compound  theory  remark  result
orthorhombic YGe3(010) grown on rhombohedral RbHoSe2(10-14), lattice match 2  r2SCAN+rVV10  this method failed a lab check: work of separation  work of separation 0.769 J/m²
tetragonal TaMoN(001) grown on cubic BeS(100)  r2SCAN+rVV10  -  shortest distance across 1.63 Å; interface dipole -1.20 eV
P63mc ZnO(11-20) on F-43m ZnS(110), fit 2  r2SCAN+rVV10  -  work of separation 0.638 J/m²; shortest distance across 1.97 Å; interface dipole -0.515 eV
P63/mmc CuS(0001) on Pnma TiSi(001)  r2SCAN+rVV10  -  work of separation 2.50 J/m²; shortest distance across 2.26 Å
tetragonal ZrH2(101) grown on tetragonal ZnAl2Te4(100)  r2SCAN+rVV10  -  shortest distance across 2.51 Å; interface dipole -1.02 eV
rhombohedral Sb(01-15) deposited on cubic AlAs(110)  r2SCAN+rVV10 with HSE06 band edges  this method failed a lab check: a barrier's change between two metals on one substrate  electron barrier 1.01 eV; hole barrier 0.969 eV
cubic Ge(100)/hexagonal CuAlO2(10-10)  r2SCAN+rVV10 with HSE06 band edges  -  valence offset (film less substrate) 1.97 eV; conduction offset (film less substrate) -0.866 eV
2D heterostructure Bi2Te3/ZrSe3  r2SCAN+rVV10  -  binding energy 15.0 meV/Å²; spacing 3.59 Å; interface dipole 0.0243 eV
cubic NbN(100) grown on cubic Rb2O(110), lattice match 4  r2SCAN+rVV10  -  shortest distance across 1.81 Å; interface dipole 2.37 eV
I4/mmm Ba2ZnN2(110) on F-43m ZnTe(110)  r2SCAN+rVV10  -  work of separation 0.732 J/m²; shortest distance across 2.02 Å; interface dipole -2.09 eV
a-SiO2/a-HfO2 interface with Ge–Ce oxide interlayer (cation ratio 75:25)  r2SCAN meta-GGA  a learned potential made the glass  threshold shift -0.281 V; added thickness 2.81 Å; energy per cation from its crystalline oxide 0.413 eV
rhombohedral Mo3Te4(10-11) deposited on orthorhombic ScAlN2(010) [wurtzite (10-10)]  r2SCAN+rVV10 with HSE06 band edges  this method failed a lab check: a barrier's change between two metals on one substrate  electron barrier 2.80 eV; hole barrier 1.41 eV